Computed values

formula; symmetry; system; theory; remark; substitution energy [eV]
hexagonal Sr3IrN3; P6_3/m; O_N center, 1 in every 12 substituted; r2SCAN+D3(BJ); -; -2.84
zinc blende InSb; F-43m; Rh_In center, 1 in every 16 substituted; DFT-r2SCAN; doubtful; 1.24
tetragonal CeCoGe3; I4mm; Zr_Ce center, 1 in every 5 substituted; DFT-HSE06; doubtful: the cells may be in different spin or electronic states, so their differences needn't come from the stated change; 1.70
CsPbBr3; R-3c; Bi substituting for Pb, 1 in 6; DFT (LDA); doubtful: it includes the strain energy of another functional's geometry; 1.63
rock salt YP; Fm-3m; Te_P center, 1 in every 16 substituted; DFT-HSE06; doubtful: it includes the strain energy of another functional's geometry; 0.15
V3Co; Pm-3n; Pb substituting for V, 1 in 24; DFT-PBEsol; -; 2.26
trigonal BaCu2GeSe4; P3_121; Pb_Cu center, 1 in every 6 substituted; DFT-HSE06; doubtful: it includes the strain energy of another functional's geometry; 1.43
triclinic NaH4O2I; P-1; Se_I center, 1 in every 6 substituted; DFT-PBEsol; -; 2.41
tetragonal WSi; P4/nmm; Bi_Si center, 1 in every 16 substituted; DFT-r2SCAN; -; 4.27
orthorhombic Sr2Pd4InAs3; C222; Na_Sr center, 1 in every 6 substituted; DFT-PBEsol; -; 1.91
monoclinic HfNbNiGe2; C2/m; W_Hf center, 1 in every 6 substituted; DFT-PBEsol; -; 2.38
monoclinic SrPbCdO2Cl2; Cm; I_Cl center (next to 2 Cd and 2 Sr), 1 in every 8 substituted; DFT-PBEsol; -; 0.95
Be2ZnTe3; Cc; Al substituting for Zn, 1 in 6; DFT-PBEsol; -; 1.42
tetragonal Sc4BBi2; I4/mmm; Sn_Bi center, 1 in every 10 substituted; SevenNet-l3i5 (machine-learned potential); -; 0.05
tetragonal RhNiCu6; P4/mmm; Ag_Cu center (next to 8 Cu and 4 Rh), 1 in every 24 substituted; DFT-r2SCAN; -; 0.72
triclinic SrBiNO5; P1; Sn_Bi center, 1 in every 4 substituted; vdW-DF2; doubtful: it includes the strain energy of another functional's geometry; 0.41
tetragonal SrCo2GeP; I4mm; Pb_Ge center, 1 in every 5 substituted; PET-OMat-S (machine-learned potential); -; 1.41
trigonal Ga6P5Sb; P3m1; Zn_Ga center (site 3 of 6), 1 in every 18 substituted; r2SCAN+D4; -; 0.35
D022 VAl3; -; Y_V center, 1 in every 9 substituted; BEEF-vdW; doubtful: it includes the strain energy of another functional's geometry; 1.11
orthorhombic Pt3Si; Pnma; Co_Pt center (site 2 of 2), 1 in every 24 substituted; DFT-PBEsol; -; 0.56
orthorhombic La2Cu2O5; Pbam; W_La center, 1 in every 8 substituted; r2SCAN+SOC; doubtful: it includes the strain energy of another functional's geometry; 4.02
monoclinic ordered TiNiGe0.75Si1.25; Pm; Co_Ni center (site 1 of 4), 1 in every 8 substituted; DFT-HSE06; -; 0.68
tetragonal Cu2ZnGeTe4; I-4; Nb_Cu center (site 2 of 2), 1 in every 8 substituted; DFT-PBEsol; -; 1.57
4Hb-TaS2; -; Cd_Ta center (site 2 of 2), 1 in every 12 substituted; HSE06+D3(BJ); -; 4.20
Zr5SnSb2; C2/c; Zn substituting for Sn, 1 in 4; r2SCAN+SOC; doubtful: it includes the strain energy of another functional's geometry; 0.05
Mg9Si5; P63/m; Ag substituting for Mg (4-fold site), 1 in 18; DFT-PBEsol; -; 0.27
CaPd2NiGa4; R-3m; Cu substituting for Pd, 1 in 8; r2SCAN+rVV10; doubtful; 0.95
wurtzite-derived ZnSiN2; -; As_N center (site 2 of 2), 1 in every 16 substituted; r2SCAN+rVV10; -; 4.26
orthorhombic NaHgPO4; Cmcm; S_O center (site 2 of 2), 1 in every 16 substituted; DFT-r2SCAN; -; 3.02
zeta-Cu10Sn3; P6_3/m; Bi_Sn center, 1 in every 6 substituted; vdW-DF2; doubtful: it includes the strain energy of another functional's geometry; 0.55
tetragonal La2Pt3AgSn4; P-4m2; Bi_Sn center (site 2 of 3), 1 in every 16 substituted; r2SCAN+SOC; -; 1.06
ordered HfS1.5Se0.5; -; Te_Se center in a sheet, 1 in every 6 substituted; DFT-HSE06; -; 0.89